| crystal | symmetry | functional | computed electronic band gap [eV] |
|---|---|---|---|
| YIr2Si | P63/mmc, #194 | r²SCAN+rVV10 | 0.00 |